Calculated properties

Crystal & Case & Functional & Remark & Defect formation energy at the boundary minus that of the same defect in bulk ZrO2 [eV] \\
\hline
vacancy diffusion on the O sublattice along the (100) twin boundary of monoclinic ZrO2 & charge 0 & r2SCAN & this method missed its lab check; not relaxed in its magnetic state & 0.04 \\